We ran r2SCAN+rVV10 on trigonal As2NaRbSn2 (P3m1, no. 156) and found that its heat of formation is -0.45 eV atom⁻¹. When cubic Cu3LaO12Rh4 (Im-3, no. 204) is calculated with r2SCAN+U, the magnetic moment is 0.30 μ_B/atom. When La2Pt4Sn3Sb (P-4m2) is calculated with r²SCAN, the optical absorption per unit volume of a small spherical particle in water between 400 and 700 nm is 20 μm²/μm³ and the optical absorption per unit volume of a small spherical particle in water between 700 and 1350 nm is 7.1 μm²/μm³. We ran r2SCAN+U on monoclinic Fe3Li4MnO8 (C2/m, no. 12) and found that its splitting between the top valence band and the next same-spin band is 0.41 eV.